rhenium diboride in R3̄m
functional: DFT-HSE06
density of states within about 0.2 eV of the Fermi level: 0.214 states/eV per atom

ordered Ga₀.₅Al₀.₅Sb in C2/m
functional: DFT-r2SCAN
remark: without LO-TO splitting
highest zone-center phonon: 330 cm⁻¹

NaSnCl3 in R3c
functional: DFT-HSE06
computed band gap: 4.40 eV

magnesium fluorozirconate in Fm3̄m
functional: DFT-PBEsol
lowest optical phonon at the zone centre (negative if imaginary): 26.71 cm⁻¹
mean electronic relative permittivity: 2.038
long-wavelength refractive index (mean over directions): 1.427
birefringence (extraordinary less ordinary index): 0.000

AgAsAuO₈PSr₂ in Amm2
functional: DFT-r2SCAN
formation energy: -2.00 eV per atom

Mg₆NTl₂ in Fm3̄m
functional: rev-vdW-DF2
density of states within about 0.2 eV of the Fermi level: 0.431 states/eV per atom

N₄Ta₂Zn in Fd3̄m
functional: DFT-HSE06
computed smallest direct gap: 1.161 eV
hole mass (harmonic mean over directions): 0.378 m_e

Ag₅Au₂Na in Cmmm
functional: DFT-PBEsol
density of states within about 0.4 eV of the Fermi level: 0.265 states/eV per atom
shear modulus (Hill average): 32.34 GPa
Young's modulus (Hill average): 87.95 GPa
highest zone-centre vibration of the computed cell: 238.9 cm⁻¹
Poisson's ratio (Hill average): 0.360
longitudinal speed of sound in a polycrystal: 3.565 km/s

MoP₃TaW in R3
functional: DFT-PBEsol
volume: 14.6 Å³ per atom

Co₄CuZr₅ in P4/mmm
functional: PET-OMat-S (machine-learned potential)
lowest optical phonon at the zone centre (negative if imaginary): 37.36 cm⁻¹

Ga₂Mg₃O₆ in R3m, biaxial ε∥ = -0.8%, (0001) plane
functional: DFT-PBEsol
remark: without LO-TO splitting
highest zone-center phonon: 684 cm⁻¹

Cd2Ag3 in Immm, -3% uniaxial strain along [001]
functional: DFT-r2SCAN
longest distance from Cd to its first shell of neighbours: 2.995 Å
mean transverse strain: 1.143 %

AsMg₂Ni₃ in R3̄m
functional: MS-PBEl
volume: 13.5 Å³ per atom

LiTaRuPb in F-43m
functional: DFT-PBEsol
electron effective mass: 0.49 electron masses

BiSSbTe₂ in P2/m
functional: PBE0
remark: doubtful: it includes the strain energy of another functional's geometry
energy of mixing from Bi2Te2S and Sb2Te2S in the R-3m structure: 1.783 meV/atom

ordered Hg₀.₄Zn₀.₆S₀.₄Te₀.₆ in Imm2
functional: HSE12+SOC
computed band gap: 0.82 eV

LiNSSr₂ in P4/mmm
functional: DFT-PBEsol
elastic Debye temperature: 395.2 K

Ru₃V₂Zn in P4/mmm, ε_[001] = -0.8%, uniaxial
functional: PET-OMAD-S (machine-learned potential)
lowest optical phonon at the zone centre (negative if imaginary): 115.2 cm⁻¹

CoGa₂Nb in P4/mmm, -3% [100] uniaxial strain, lateral dimensions fixed
functional: DFT-r2SCAN
mean distance to the nearest neighbour: 2.535 Å
shortest distance from Nb to its first shell of neighbours: 2.806 Å
longest distance from Nb to its first shell of neighbours: 2.893 Å

Co2NiAl in P4/mmm, at 3 GPa
functional: BEEF-vdW
lowest optical phonon at the zone centre (negative if imaginary): 183.6 cm⁻¹

Nd₂O₉W₂ in P1̄
functional: DFT-r2SCAN
largest spin moment on one atom: 2.671 μB

STe₂Ti in P2₁/m
functional: rVV10
formation energy: -0.66 eV per atom

Al5AsSb4 in R3m, at 2 GPa
functional: DFT-PBEsol
remark: without LO-TO splitting
highest zone-center phonon: 366 cm⁻¹

ordered Sr₀.₅Ca₀.₅PdAu₄ in Imm2
functional: DFT-PBEsol
volume: 19.9 Å³ per atom

BiS₄Tl₂Y in P2/m
functional: LAK
volume: 28.3 Å³ per atom

fluorite-type PtSn₂ in Fm3̄m, biaxial ε∥ = +1.2%, (110) plane
functional: DFT-PBEsol
remark: without LO-TO splitting
highest zone-center phonon: 144 cm⁻¹

ZnZr₃ in Pmmn, lattice fixed to that of MgZr₃
functional: WC
density of states within about 0.2 eV of the Fermi level: 1.049 states/eV per atom

VCr2 in Fd-3m
functional: MS2
density of states within about 0.2 eV of the Fermi level: 1.207 states/eV per atom

CdPb5S2Se4 in P1
functional: MACE-MPA-0 (machine-learned potential)
volume: 28.7 Å³ per atom

Ba2LaRuO6 in R-3, +1.5% biaxial strain in the (0001) plane, other dimensions held
functional: DFT-HSE06
remark: not the ground state; without LO-TO splitting
highest zone-center phonon: 731 cm⁻¹

RbO in Immm
functional: vdW-DF2
volume: 23.7 Å³ per atom

Li₂SbTe₄Y in P2/m
functional: r²SCAN+D3(BJ)-ATM
remark: doubtful: it includes the strain energy of another functional's geometry
formation energy: -1.02 eV per atom